| compound | space group | functional | remark | result | experiment |
|---|---|---|---|---|---|
| BiMnTeO6 | P2_1/c, no. 14 | r²SCAN+U | - | formation energy -1.53 eV/atom | - |
| Ca-Mg-Zn compound CaMg9Zn2 | I4_1/amd, no. 141 | DFT-r2SCAN | - | colour CIELAB (L*) 92; colour CIELAB (a*) 0.00; colour CIELAB (b*) -1; colour CIELAB (C*) 1 | - |
| Pt-Au-Al compound Pt2AuAl4 | C2/m, no. 12 | DFT-r2SCAN | - | resistivity times mean free path along worst axis 28.9 ×10⁻¹⁶ Ω m² | - |
| barium rhodium bismuth antimonide (BaRh2BiSb) | P2_1/m, no. 11 | DFT-r2SCAN | - | nearest neighbours (Rh–Sb) 2.65 Å; nearest neighbours (Rh–Bi) 2.77 Å; nearest neighbours (Ba–Rh) 3.27 Å | - |
| La2Ir3AuAs4 | P-4m2 | DFT-r2SCAN | - | mean Bader basin volume (La) 20.8 Å³; mean Bader basin volume (Ir) 21.0 Å³; mean Bader basin volume (Au) 20.5 Å³; mean Bader basin volume (As) 17.2 Å³ | - |
| Ni-Cu-Zn compound NiCu5Zn2 | Pbam, no. 55 | DFT-r2SCAN | - | colour CIELAB (L*) 87; colour CIELAB (a*) -1; colour CIELAB (b*) 8; colour CIELAB (C*) 8 | - |
| Cr-Rh-Ir compound Cr2Rh6Ir | C2/m, no. 12 | DFT-r2SCAN | - | calculated band gap 0.00 eV | - |
| Ti-Co-Ni compound Ti4Co3Ni | R-3m, no. 166 | DFT-r2SCAN | - | mean Bader charge (Ti) 1.31 e; mean Bader charge (Co) -1.31 e; mean Bader charge (Ni) -1.33 e | - |
| Ni-Ru-Ga-Al compound NiRuGaAl | F-43m, no. 216 | DFT-r2SCAN | - | mean Bader basin volume (Ni) 13.5 Å³; mean Bader basin volume (Ru) 20.2 Å³; mean Bader basin volume (Ga) 11.3 Å³; mean Bader basin volume (Al) 5.4 Å³ | - |
| Cr-Pd-Cu compound CrPd15Cu4 | P4/mmm, no. 123 | DFT-r2SCAN | - | mean Bader charge (Cr) 1.04 e; mean Bader charge (Pd) -0.15 e; mean Bader charge (Cu) 0.31 e | - |
| strontium platinum gallium germanide (SrPt2GaGe) | P4/nmm, no. 129 | DFT-r2SCAN | - | states at the Fermi level 0.42 per eV per atom | - |
| SrFe2In9 | P6/mmm | DFT-r2SCAN | - | field gradient Vzz (Sr) -1.13 ×10²¹ V/m²; field gradient's asymmetry (Sr) 0.15; quadrupole coupling size (Sr) 8.33 MHz; highest NQR line (Sr) 1.39 MHz; field gradient Vzz (Fe) 4.53 ×10²¹ V/m²; field gradient's asymmetry (Fe) 0.17 | - |
| YSiSe3 | P2_1/c, no. 14 | r²SCAN shifted to the HSE06 gap | - | refractive index at 589 nm (nearly perpendicular to the bc plane) 2.87; refractive index at 589 nm (along b) 2.89; refractive index at 589 nm (at 5° from c) 2.91 | - |
| AgIn(SeO3)2 | Pnma, no. 62 | r²SCAN shifted to the HSE06 gap | - | refractive index at long wavelengths 1.89; electronic permittivity 3.57; refractive index at 589 nm 1.92; birefringence at long wavelengths 0.092; birefringence at 589 nm 0.100; Abbe number 37 | - |
| Mn-Au-Sn compound MnAu4Sn | P4/mmm, no. 123 | DFT-r2SCAN | - | bulk modulus 114 GPa | - |
| Sr-Ir-Pd-Sn compound Sr2IrPd3Sn4 | P-4m2, no. 115 | DFT-r2SCAN | - | interband ε2 (3 eV) 5.0; interband ε2 (5 eV) 6.7 | - |
| LaRu2Ge2B | P4/mmm, no. 123 | DFT-r2SCAN | - | reflectance (450 nm) 42 %; reflectance (550 nm) 40 %; reflectance (633 nm) 40 %; reflectance (650 nm) 40 % | - |
| yttrium copper selenide (Y3CuSe2) | C2/m, no. 12 | DFT-r2SCAN | - | volume 23.9 Å³/atom | - |
| yttrium hafnium arsenide (Y2HfAs3) | I4/mmm, no. 139 | DFT-r2SCAN | - | absorption of a small sphere in water (400 to 700 nm) 11 μm²/μm³; absorption of a small sphere in water (700 to 1350 nm) 11 μm²/μm³ | - |
| K2Tm(CO3)(PO4) | P21/m | DFT-r2SCAN | 4f levels left out | energy above hull 46 meV/atom; density 3.39 g/cm³ | - |
| Pd-In-Bi compound PdIn6Bi2 | P-62m, no. 189 | DFT-HSE06 | - | calculated band gap 0.00 eV | - |
| strontium zinc germanide (SrZnGe) | P6_3/mmc, no. 194 | DFT-r2SCAN | - | volume 24.6 Å³/atom | - |
| thallium magnesium gallium fluoride (TlMgGaF6) | Imma, no. 74 | DFT-r2SCAN | - | distance to the next valence band 0.00 eV | - |
| Zr-Ag-Sn compound ZrAgSn | P6_3mc, no. 186 | DFT-r2SCAN | - | electrons per atom (filled shells, Zr 4d) 3.2; band centre from the Fermi level (filled shells, Zr 4d) -2.14 eV; electrons per atom (filled shells, Ag 4d) 9.7; band centre from the Fermi level (filled shells, Ag 4d) -5.85 eV; electrons per atom (filled shells, Sn 5s) 1.4; band centre from the Fermi level (filled shells, Sn 5s) -8.44 eV | - |
| lithium barium plutonium oxide (Li2BaPu2O7) | I4/mmm, no. 139 | r²SCAN shifted to the HSE06 gap | - | refractive index at 589 nm (across c) 2.24; refractive index at 589 nm (along c) 2.23 | - |
| hexagonal RbMnCl3 | P63/mmc | r²SCAN+U+rVV10 | - | density 3.16 g/cm³ | density 3.09 g/cm³ (hexagonal, hexagonal BaTiO3 type, pycnometry) |
| V-Fe-Ru compound V4Fe3Ru | P4/mmm, no. 123 | DFT-r2SCAN | - | states at the Fermi level 0.90 per eV per atom | - |
| palladium tin telluride (Pd6SnTe2) | I4mm, no. 107 | DFT-r2SCAN | - | volume 19.0 Å³/atom | - |
| Ca-Au-Ga-Al compound Ca2Au3Ga4Al | P-4m2, no. 115 | DFT-r2SCAN | - | volume 19.9 Å³/atom | - |
| Cs2Zn(N3)4 | Pca2_1, no. 29 | DFT-HSE06 | - | calculated band gap 5.30 eV | - |
| Hf-Ni-Sn compound Hf6NiSn2 | P-62m, no. 189 | DFT-r2SCAN | - | unscreened plasma energy of free electrons 4.12 eV; least unscreened plasma energy over polarisations 1.94 eV; lowest plasmon 16.92 eV; sunlight absorbed by an opaque piece 45 %; daylight through a 10 nm film 26 %; width of hyperbolic range 0.00 eV | - |
| Sc-Pt-Sn compound Sc5Pt6Sn | Immm, no. 71 | DFT-r2SCAN | - | volume 17.8 Å³/atom | - |